DFT results

With PBEsol, we obtain for MoPt2Cd in P4/mmm (on the lattice of CrPt2Cd) a near-Fermi-level density of states (DOS, window half-width ≈ 0.4 eV) of 0.546 states/eV per atom. With PBEsol, we obtain for HfTiPt3Ni3 in Fmmm (at 6 GPa) a near-Fermi-level density of states (DOS, window half-width ≈ 0.4 eV) of 0.488 states/eV per atom.